DFT results

crystal & space group & functional & lowest optical phonon at the zone centre (negative if imaginary) [cm⁻¹] \\
\hline
Ga$_{3}$Al$_{3}$InP$_{4}$Sb$_{3}$ & Cm & SevenNet-0+D3(BJ) (machine-learned potential) & 35.90 \\